Nb2V3Fe (space group P63/mmc), (10-10) surface, 12.9 Å film
functional: HSE06 hybrid DFT
computed band gap: 0.00 eV

TaRh (space group P2/m), (001) surface, 11.3 Å film
functional: HSE06 hybrid DFT
computed band gap: 0.00 eV
observed: bulk TaRh (phase not stated): band gap 0 eV (a metal, no gap)

CuTiGe(010) slab (space group Pnma), film thickness 5.7 Å
functional: r2SCAN+SOC
computed band gap: 0.00 eV

Mg2Zn3Se4Te(11-20) slab (space group R3m), film thickness 6.2 Å
functional: HSEsol+SOC
computed band gap: 2.87 eV

ordered InAs0.2Sb0.8(010) slab (space group Cm), film thickness 6.8 Å
functional: HISS+SOC
computed band gap: 0.85 eV

ordered Ba0.5Sr0.5, slab cut parallel to the (10-10) plane, thickness ≈ 11 Å, Eu substituted for the outermost Ba
functional: HSE06 hybrid DFT
computed band gap: 0.00 eV

Ti5NbCo6(010) slab (space group Immm), film thickness 9.7 Å
functional: N12
computed band gap: 0.00 eV

VPd, slab cut parallel to the (001) plane, thickness ≈ 12 Å, Ag substituted for the outermost Pd
functional: HSE06 hybrid DFT
computed band gap: 0.00 eV

La6P5S(010) slab (space group C2/m), film thickness 6.3 Å
functional: r2SCAN+D4
computed band gap: 0.00 eV

Zr3In, slab cut parallel to the (0001) plane, thickness ≈ 10 Å, Al substituted for the outermost In
functional: DFT (PBEsol)
computed band gap: 0.00 eV

CrRh8, slab cut parallel to the (100) plane, ≈8-Å-thick layer, film plane {110} in the underlying cubic frame, outermost Rh exchanged for Ir
functional: HSE06 hybrid DFT
computed band gap: 0.00 eV

MgLaPdSi2 (space group I-4m2)
functional: HSE06 hybrid DFT
computed band gap: 0.00 eV

Sr2FeAuO6 (space group R-3)
functional: PBEsol+DMFT
remark: not the ground state
computed band gap: 0.98 eV

ScPdGa(11-20) slab (space group P-6m2), film thickness 10.9 Å
functional: HSE06 hybrid DFT
computed band gap: 0.00 eV

Ga2Al2Te3Se3 (space group P1)
functional: HSE06 hybrid DFT
computed band gap: 1.31 eV

LiMgCl2Br(100) slab (space group P2_1/m), film thickness 12.5 Å
functional: HISS+SOC
computed band gap: 6.43 eV